1. Zn<sub>4</sub>Li<sub>4</sub>As<sub>3</sub>P [P-43m]: DFT (PBEsol) m<sub>h</sub>* (harmonic average over directions) 0.145 m0, isotropic shear modulus μ (Hill approximation) 46.48 GPa, VRH Young's modulus 111.8 GPa, maximum zone-centre vibrational frequency of the computational cell 385.0 cm-1, E<sub>mix</sub> (ref. LiZnP and LiZnAs, both F-43m) 3.441 meV/atom, Poisson's ratio (Voigt–Reuss–Hill average) 0.203
2. Mg3ZnSiGeO8 [P3m1]: mBJ (remark: doubtful) m<sub>h</sub>* (harmonic average over directions) 2.027 m0
3. ZrHfPbBaO<sub>6</sub> [Pmmm]: DFT (PBE) (remark: doubtful) m<sub>h</sub>* (harmonic average over directions) 0.568 m0
4. Zr2TiSi3O12 [P2]: DFT-LDA (remark: doubtful) m<sub>h</sub>* (harmonic average over directions) 2.226 m0
5. CdZnNa<sub>4</sub>S<sub>4</sub> [I222]: DFT (PBEsol) m<sub>h</sub>* (harmonic average over directions) 0.783 m0, isotropic shear modulus μ (Hill approximation) 11.99 GPa, VRH Young's modulus 31.80 GPa, maximum zone-centre vibrational frequency of the computational cell 301.8 cm-1, Poisson's ratio (Voigt–Reuss–Hill average) 0.326, longitudinal wave speed c<sub>L</sub> in a polycrystal 3.944 km/s
6. GaScO<sub>3</sub> [C2/m]: DFT-LDA (remark: doubtful) m<sub>h</sub>* (harmonic average over directions) 1.426 m0
7. Ga<sub>8</sub>Se<sub>5</sub>Te<sub>2</sub>S, two-dimensional (2D) nanosheet: PBEsol+D3(BJ) m<sub>h</sub>* (harmonic average over directions) 2.325 m0
8. AlY<sub>3</sub>O<sub>6</sub> [R3]: r2SCAN meta-GGA (remark: doubtful) m<sub>h</sub>* (harmonic average over directions) 2.241 m0
9. ScInO3 [R-3]: RPBE m<sub>h</sub>* (harmonic average over directions) 1.826 m0
10. CaPbZrHfO6 [R3m]: DFT (PBEsol) m<sub>h</sub>* (harmonic average over directions) 1.563 m0
11. Ge<sub>3</sub>Sb<sub>2</sub>Se<sub>2</sub>STe<sub>3</sub> [Cm]: r2SCAN meta-GGA (remark: doubtful) m<sub>h</sub>* (harmonic average over directions) 0.127 m0
12. SiS2 [P21/c], sheet, 1 layer: PBE+D3 m<sub>h</sub>* (harmonic average over directions) 1.461 m0
13. ordered MoS<sub>0.25</sub>Se<sub>1.75</sub> [Cm]: rev-vdW-DF2 m<sub>h</sub>* (harmonic average over directions) 0.954 m0
14. Ti<sub>2</sub>Pb<sub>2</sub>O<sub>5</sub>S [Amm2]: DFT (PBE) (remark: doubtful) m<sub>h</sub>* (harmonic average over directions) 0.983 m0
15. AlGa<sub>2</sub>As<sub>3</sub> [Pm]: r²SCAN+D3(BJ) m<sub>h</sub>* (harmonic average over directions) 0.168 m0
16. AlSc<sub>2</sub>N<sub>3</sub> [P2<sub>1</sub>/m]: DFT (PBE) m<sub>h</sub>* (harmonic average over directions) 0.445 m0
17. rhombohedral BiI<sub>3</sub>, two-dimensional (2D) nanosheet, 2 layers: PBE+D3(BJ) m<sub>h</sub>* (harmonic average over directions) 2.488 m0
18. In<sub>2</sub>AlSc<sub>3</sub>Y<sub>2</sub>N<sub>8</sub> [Pmm2]: DFT (PBE) m<sub>h</sub>* (harmonic average over directions) 0.469 m0, maximum zone-centre vibrational frequency of the computational cell 638.7 cm-1
19. Sr<sub>6</sub>N<sub>2</sub>BiSb [Fm-3m]: DFT (PBE) (remark: doubtful: the gap is so narrow that the bands may be inverted) m<sub>h</sub>* (harmonic average over directions) 0.157 m0
20. Ti<sub>2</sub>ZrHfSr<sub>4</sub>O<sub>12</sub> [Pmm2]: DFT (PBEsol) (remark: doubtful) m<sub>h</sub>* (harmonic average over directions) 1.407 m0
21. SiGe3N4O2 [P1]: DFT (PBEsol) (remark: doubtful) m<sub>h</sub>* (harmonic average over directions) 2.506 m0
22. ZnNa<sub>2</sub>GeO<sub>4</sub> [C222<sub>1</sub>]: PBEsol+D3 (remark: doubtful) m<sub>h</sub>* (harmonic average over directions) 6.884 m0
23. Bi<sub>4</sub>Sb<sub>4</sub>Se<sub>6</sub>TeS<sub>5</sub> [Pm]: PBE+D3(BJ) (remark: doubtful) m<sub>h</sub>* (harmonic average over directions) 0.383 m0
24. Sb2SeTe2 [R3m], sheet, 1 layer: r²SCAN+D3(BJ) m<sub>h</sub>* (harmonic average over directions) 0.275 m0
25. ordered Bi<sub>2</sub>S<sub>1.5</sub>Te<sub>1.5</sub> [Cm]: PBE+D3(BJ) m<sub>h</sub>* (harmonic average over directions) 0.314 m0
26. HfSnC2 [Cm]: SCAN (remark: doubtful) m<sub>h</sub>* (harmonic average over directions) 2.390 m0
27. InGaSe2 [P63mc]: optB86b-vdW m<sub>h</sub>* (harmonic average over directions) 0.118 m0
28. HfSSe, two-dimensional (2D) nanosheet: DFT-LDA m<sub>h</sub>* (harmonic average over directions) 0.167 m0
29. CdPb<sub>2</sub>As<sub>2</sub> [Cmc2<sub>1</sub>]: DFT (PBE) m<sub>h</sub>* (harmonic average over directions) 0.258 m0, isotropic shear modulus μ (Hill approximation) 12.81 GPa, VRH Young's modulus 34.35 GPa, Poisson's ratio (Voigt–Reuss–Hill average) 0.341, longitudinal wave speed c<sub>L</sub> in a polycrystal 2.599 km/s
30. TiSnPt2S2Se6 [Cm]: LAK m<sub>h</sub>* (harmonic average over directions) 0.597 m0
31. TiMgO<sub>3</sub> [C2/m]: PBE+U m<sub>h</sub>* (harmonic average over directions) 2.886 m0
32. Mo4Se3STe4, sheet: GLLB-SC (remark: doubtful) m<sub>h</sub>* (harmonic average over directions) 0.848 m0